Compound, Symmetry, Functional, Volume [A^3/atom]
LiCuSi2, Cmcm, LDA, 14.5